First-principles data

HSE06 gives C$_{12}$OBr$_{10}$ (P$\bar{1}$, No. 2) a theoretical band-gap energy of 3.4 eV.
r2SCAN gives Sn$_3$In$_{12}$Sb (P4/mmm, No. 123) an imaginary part of the interband dielectric function at 3 eV of 6.9 and an imaginary part of the interband dielectric function at 5 eV of 1.5.
r2SCAN gives Al$_2$Zn$_2$Sr (I4/mmm, No. 139) an imaginary part of the interband dielectric function at 3 eV of 15 and an imaginary part of the interband dielectric function at 5 eV of 4.4.
r2SCAN+U predicts that Li$_3$MnVP$_4$O$_{14}$ (P1, No. 1) has an E$_{hull}$ of 13 meV/atom and a mass density of 2.90 g/cm^3.